Computed values

- CdGeN$_2$ in Pna2$_1$, #33, $\mathrm{N_{i}}$ defect, in equilibrium with the phases into which the crystal would decompose: r²SCAN with HSE06 band edges (remark: further charges may be stable) defect formation enthalpy with the Fermi energy at midgap 3.40 eV
- La$_5$MnOs$_3$O$_{16}$ (lanthanum manganese osmium oxide) in P-1, #2, (010) facet, outermost layer 2 O, subsurface 2 O and OsO, from the bulk band edges: r²SCAN+U valence band maximum below the vacuum level 5.76 eV
- AlTa$_4$C$_3$ MAX phase, (10-10) facet, outermost layer Ta$_2$AlC$_2$, subsurface Ta$_4$C$_2$: DFT (r2SCAN) Ta surface-atom displacement along the outward normal, referenced to the slab center -0.18 angstrom, Al surface-atom displacement along the outward normal, referenced to the slab center -0.20 angstrom, C surface-atom displacement along the outward normal, referenced to the slab center -0.15 angstrom
- quartz-type GeO$_2$, nearest-neighbor $\mathrm{P_{Ge}}$–$\mathrm{V_{O}}$ pair: DFT (r2SCAN) (remark: P_Ge–v_O(+3) has rearranged away from the named sites; P_Ge–v_O(+3) may not be converged) metastable E(3+/2+) - E$_{VBM}$ 2.40 eV
- Zr2N2Se in P63/mmc, interstitial H: DD-RSH-CAM (remark: further charges may be stable) E(+/-) - E$_{VBM}$ 1.19 eV, E$_{CBM}$ - E(+/-) 0.02 eV
- KBi$_2$CuS$_4$ (potassium bismuth copper sulfide) in Cmc2$_1$, #36, (110) facet, outermost layer S, subsurface K: DFT (r2SCAN) specific surface energy 0.42 J m⁻²
- Li$_7$NbO$_6$ (lithium niobium oxide) in R3, #146, $\mathrm{H_{i}}$ defect, in the growth that favours it most: r²SCAN with HSE06 band edges (remark: further charges may be stable; The perfect crystal gains by a distortion that a defect or a carrier set off in another calculation, so it is probably unstable at 0 K, and these numbers are for the undistorted form) defect formation enthalpy with the Fermi energy at midgap 0.09 eV
- SmVO$_3$ (samarium vanadium oxide) in Pnma, #62, (100) facet, outermost layer 2 O, subsurface Sm: r²SCAN+U (remark: 4f levels left out) mean in-plane tensile surface stress 0.4 N/m
- K$_3$Au$_3$Sb$_2$ (potassium gold antimonide) in R-3m, #166, $\mathrm{O_{Sb}}$ defect, in the growth that favours it most: r²SCAN+rVV10 with HSE06 band edges defect formation enthalpy with the Fermi energy at midgap 2.17 eV
- Al$_2$Se$_3$O$_{12}$ in R-3, #148, (01-12) facet, outermost layer a half-occupied layer of O, subsurface a half-occupied layer of O and O, from the bulk band edges: hybrid DFT (HSE06) conduction band minimum below the vacuum level 4.78 eV
- scheelite-type HfGeO$_4$, $\mathrm{F_{O}}$ defect: hybrid DFT (HSE06) E(+/-) - E$_{VBM}$ 4.66 eV, E$_{CBM}$ - E(+/-) 1.59 eV
- HgCu$_2$SiS$_4$ in Pmn2$_1$, #31, $\mathrm{Li_{Hg}}$ defect, in the growth that favours it most: r²SCAN with HSE06 band edges formation energy at the VBM for charge state 0 0.76 eV, formation energy at the VBM for charge state -1 0.82 eV
- MgO$_2$ (magnesium oxide) in Pa-3, #205, $\mathrm{C_{O}}$ defect: r²SCAN with HSE06 band edges E(2+/+) - E$_{VBM}$ 0.66 eV, E$_{CBM}$ - E(2+/+) 5.70 eV, E(-/2-) - E$_{VBM}$ 2.35 eV, E$_{CBM}$ - E(-/2-) 4.00 eV
- m-HfO$_2$, nearest-neighbor $\mathrm{Ba_{Hf}}$–$\mathrm{Zr_{Hf}}$ pair: hybrid DFT (HSE06) metastable E(-/2-) - E$_{VBM}$ 1.52 eV, metastable E$_{CBM}$ - E(-/2-) 4.17 eV
- orthorhombic antiperovskite Ca$_3$SiO in Pnma, #62, (010) facet, outermost layer a half-occupied layer of Ca, subsurface O, from the bulk band edges: DFT (r2SCAN) (remark: The ionisation energy lies outside the usual range, so it may be wrong) valence band maximum below the vacuum level 1.55 eV
- ZnSn0.375Si0.625As2 in I-42d, random alloy: hybrid DFT (HSE06) E$_g$ to the CB edge at the BZ-boundary k-point (0.5, 0.5, 0) 1.69 eV